DFT results

amorphous InGaZnO4 of low density (5.53 g/cm³), O atom (bonded to 2 In, 1 Ga and 1 Zn; 3.91 Å from the defect) at an O vacancy (charge 0; the missing O was bonded to 1 In, 1 Ga and 2 Zn; nearest metals In at 1.9 Å, Zn at 2.0 Å, Zn at 2.2 Å, Ga at 2.3 Å and Zn at 3.6 Å)
functional: r2SCAN
remark: not checked against measurements; a learned potential made the glass; with the core hole its sign may differ
initial-state O 1s core-level shift (CLS) from the mean O binding energy in the defect-free film: 0.11 eV
initial-state contribution to the O 1s binding energy shift, referenced to the same atom with no defect present: 0.52 eV

amorphous indium gallium zinc oxide with an atomic ratio of In:Ga:Zn = 1:1:4, Zn atom (bonded to 4 O at 1.89 to 2.15 Å), quenched sample no. 3, free of defects
functional: r2SCAN
remark: such values missed their lab check; a learned potential made the glass
QCC C_Q for Zn-67: -25.5 MHz
electric field gradient asymmetry parameter: 0.73

CC(O)O adsorbed on Ru(0001)
functional: rev-vdW-DF2
remark: this method missed its lab check
ΔEf (vs. CH₄(g), H₂O(g), H₂(g)): 2.92 eV

CHCHC* fragmentation step giving CHC* + CH* on an Al₃Sc(111) slab with an Al/Sc mixed termination
functional: optB88-vdW//rev-vdW-DF2
remark: the same calculation in rev-vdW-DF2 missed its lab check; the saddle has no imaginary mode on a rigid slab
activation barrier relative to the adsorbed reactant: 1.38 eV

Cl on O's site in amorphous In-Ga-Zn oxide (In:Ga:Zn = 4:2:3), at an O site originally bonded to In at 2.10 Å, In at 2.11 Å, In at 2.18 Å, Fermi level at the conduction band minimum, against ½Cl2 and ½O2
functional: HISS
remark: a learned potential made the glass; not checked against measurements; one site in one model; may include the glass's own relaxation
defect formation energy, q = +1: 0.96 eV

aqueous half-reaction [Au(H2O)4]³⁺ + 2 e⁻ ⇌ [Au(H2O)2]⁺ + 2 H2O
functional: LC-ωPBE-D3(BJ)/SMD//B3LYP-D4 with no outer waters and a literature proton hydration energy
remark: the same calculation in ωB97M-V/SMD missed its lab check; the method's mean absolute error on like measurements is 0.44 V
standard redox potential (vs. SHE): 2.21 V

single oxygen atom adsorbed on the clean β-Ga₂O₃(010) surface, at an adsorbate coverage of 0.73 per square nanometre
functional: r2SCAN+rVV10
remark: not checked against measurements; the gap nearly closes, so it's sensitive to the cell and method; the surface is metastable, as it has a lower form
binding energy to the surface (negative if bound): -2.89 eV
adsorption energy relative to ½ O₂: -0.05 eV

Al_Ta in a-Ni₅₀Ta₅₀, mean value over the sites sampled
functional: r2SCAN
remark: not checked against measurements; a learned potential made the glass; only 2 sites gave a value
energy of substitution with Al and Ta chemical potentials taken from the bulk elements: -0.87 eV

the gas-phase reaction Al(dmap)3 + H2O → Al(OH)(dmap)2 + Hdmap, dmap: 1-dimethylamino-2-propoxo
functional: ωB97M(2)//PBE0-D3(BJ)
remark: not checked against measurements; the barrier from the reactants' complex may be much higher
ΔH‡ (298 K), one step, relative to separated reactants: 25.9 kJ mol⁻¹

bulk solid phase of La₂O₃ (P-3m1), etch reaction 1/2 La2O3(s) + 3 Hacac(g) → La(acac)3(g) + 1.5 H2O(g)
functional: r2SCAN+rVV10
ΔE_rxn per atom removed (overall reaction): -0.27 eV

rock salt GaN with Zn on 8.33% of the cation sites and Si on 8.33% of the cation sites, stress-free, one quasi-random Ga40Zn4Si4N48 cell
functional: LDA
remark: not checked against measurements
cell parameter a: 4.167 Å

Ti(cyclo[CCHCHCHCH])Cl3 adsorbed on Al-terminated γ-TiAl(110)
functional: rev-vdW-DF2
q_ads (Bader): -2.26 e
ΔΦ (after minus before adsorption) at one adsorbate per 1.37 nm²: 0.32 eV
harmonic ν_max of the adsorbate: 3127 cm^-1

gas-phase reaction InHI2 → InI2 + H
functional: a collision-limit estimate on CCSD(T)//PBE0-D3(BJ)
remark: not checked against measurements
maximum possible log10 k∞ at 200 °C, k∞ in s⁻¹: -12.8
maximum possible log10 k∞ at 300 °C, k∞ in s⁻¹: -7.7
maximum possible log10 k∞ at 400 °C, k∞ in s⁻¹: -4.1

loss of one H atom from adsorbed SiHN(CH₃)₂ to the Mo(110) surface, leaving SiN(CH₃)₂* and H*
functional: rev-vdW-DF2
stretched Si-H bond length in the TS geometry (bond breaking): 1.83 Å
magnitude of the imaginary frequency at the transition state in the rigid-slab approximation: 191 cm^-1
transition-state net Bader charge of the adsorbate: -0.35 e
E_ZPE(TS) − E_ZPE(IS): -0.05 eV

gas-phase ion-pair formation e⁻ + ZnCl(hmds) → Zn(hmds)⁺ + Cl⁻ + e⁻, hmds: bis(trimethylsilyl)amido
functional: ωB97M-V//ωB97X-D3(BJ)
remark: not checked against measurements
reaction threshold energy from thermochemistry at 0 K: 8.36 eV

ZnO, Hf at the Zn position, +2 charge state, 1 × 10²⁰ defects per cm³, excluding phonon scattering by free carriers
functional: PBEsol (partly with r2SCAN force constants) + T-matrix and Boltzmann transport
remark: the same calculation in r2SCAN missed its lab check on dopants that give free carriers; the defect's scattering is probably a little low; the change in the bonds probably reaches beyond the atoms calculated; the longest shear waves are probably too slow
mean phonon-defect scattering rate τ⁻¹ at 0.5 THz from the force-constant perturbation VK alone: 0.50 ns⁻¹
mean phonon-defect scattering rate τ⁻¹ at 1 THz from the force-constant perturbation VK alone: 6.5 ns⁻¹

dissociative electron capture by TaBr to give Ta + Br⁻ in the gas phase
functional: CCSD(T)//ωB97X-D3(BJ)
remark: not checked against measurements; a ground state's spin is unsure; an atom's spin-orbit lowering may be too small
reaction threshold energy from thermochemistry at 0 K: 0.30 eV

(0001) surface of 4H-polytype SiC after F displaces 6.1 OH per nm² from an adlayer of one OH on each top Si, 0.98 nm^2 surface supercell
functional: r2SCAN+rVV10
remark: on the hexagonally stacked one of this polytype's two terraces; the starting surface has a lower form
number of severed backbonds in the slab cell: 0.0

XeF₂ adsorbed on an amorphous Al₂O₃ surface carrying 7.2 F per nm², 0.90 intact molecules per nm²
functional: HSE06-D3//r2SCAN+rVV10
remark: not checked against measurements; one small patch, and a learned potential made the glass; the surface is metastable, as it has a lower form; at best metastable, as a reacted form is lower in r2SCAN+rVV10
binding energy to the surface (negative if bound): -1.33 eV

cubic Ir (Fm-3m), migration of a substitutional Cr impurity atom into a neighboring V_Ir, jump distance 2.72 Å, fractional displacement (0, 0.5, 0.5)
functional: RPBE + a wind-force scattering model
remark: the same calculation in r2SCAN missed its lab check; the calculated sign isn't robust; its sign is often wrong in transition metals
electron-wind coefficient K = Z*_wind ρ for current along the jump (negative for a push along the electron flow): 25 μΩ cm

first intermediate in the aqueous cleavage of the Sb-O bond of Sb(OH)2-OSb(OH)2 (a cluster model of the native oxide of a III-V compound of Sb) by F⁻, 3 further explicit waters, etchant at 1 mol/L, associative path; at this point: adduct
functional: ωB97M-V/SMD//B3LYP-D4
Sb(central)–O(leaving) Wiberg index: 0.69
IAO-derived charge of the antimony center: 1.59 e
intrinsic atomic orbital (IAO) charge of the departing oxygen: -0.99 e
bond order (Wiberg) of the new Sb–F linkage: 0.24

Ga_Ta in a-Ta₄N₅, mean value over the sites sampled
functional: r2SCAN
remark: not checked against measurements; a learned potential made the glass; only 2 sites gave a value; sites were chosen for an easy hop of the host's atom
Eb(solute–V_Ta), neighbouring pair, positive for attraction: 0.11 eV
migration energy for exchange with a neighbouring Ta vacancy: 0.42 eV

initially bare RuAl(110), after adsorbing 23.9 O per nm², reaction O(g) → O(surface), 1.00 nm² cell
functional: RPBE//r2SCAN+rVV10
remark: r2SCAN+rVV10 missed its lab check; a rebuilt layer, which a real surface needn't reach; r2SCAN+rVV10's magnetism here may be an artefact
mean energy change of the reaction on going from zero to this coverage: -6.06 eV

a-Ta₂O₅ slab with 4.7 surface OH per nm², reaction HfI4 → HfI3* + I*, simulation cell cross-section 1.27 nm²
functional: HSE06-D3(BJ)//r2SCAN+rVV10
remark: r2SCAN+rVV10 missed its lab check on barriers; a lower path may exist; includes a surface proton's move; one patch of a glass that a learned potential made; the saddle covers only part of the step; the slab has a lower form
surface reaction barrier starting from the adsorbed state: 0.82 eV